crystal & system & functional & remark & s-electron gain inside the atomic sphere vs. the same atom with no defect \\
\hline
amorphous InGaZnO4 of low density (5.24 g/cm³) & In atom (with a share of the trapped electrons; neighbours O at 2.13, 2.14, 2.21 and 2.24 Å; nearest metal In at 2.81 Å; 1.72 Å from the defect) at an O vacancy (charge 0; the missing O was bonded to 2 In and 1 Ga; nearest metals In at 1.7 Å, In at 1.8 Å, Ga at 2.2 Å, Ga at 2.9 Å and In at 3.4 Å) & DFT (r2SCAN) & a learned potential made the glass & 0.08 \\